Calculations on the recoil ejection of O from the surface of bare wz-ZnO(10-10) (kick 50° from the outward normal at a random open azimuth to the O atom, which has 3 O-Zn bonds to the surface and is outermost, 1.34 nm² cell at 0 K) with r2SCAN (remark: on a coarse k-mesh that may miss the band edges) yield a computed initial band gap of the slab (before the kick) of 1.25 eV. Calculations on the recoil ejection of H from the surface of Ge(100)-2×1 fully covered by H-Ge-Ge-H dimers (kick 25° from the outward normal at a random open azimuth to the H atom, which has 1 H-Ge bond to the surface and is outermost, 1.28 nm² cell at 0 K) with r2SCAN (remark: on a coarse k-mesh that may miss the band edges) yield a computed initial band gap of the slab (before the kick) of 1.39 eV.